First-principles data

Q: What does DFT-PBEsol give for body-centered cubic potassium (-0.8% (110) biaxial strain)?
A: The electron-phonon coupling constant λ is 0.121 and the electrons' mean free path at 300 K is 39.26 nm.
As measured, unstrained K (Im-3m) has an electron–phonon coupling constant of 0.11 (point-contact (transport-like) lambda, free-electron model, point-contact spectroscopy).

Task: estimate the DFT-PBEsol result for B2 ScAg (under 5 GPa pressure).
Answer: electron-phonon coupling constant λ 0.388 and electrons' mean free path at 300 K 4.986 nm

Q: What does DFT-PBEsol give for CsCl-type TaW (1/1 superlattice)?
A: The electron-phonon coupling constant λ is 0.406 and the electrons' mean free path at 300 K is 12.54 nm.

Q: What does DFT (r2SCAN) give for NaTl-type LiZn (Fd-3m)?
A: The electron-phonon coupling constant λ is 0.429 and the electrons' mean free path at 300 K is 12.18 nm.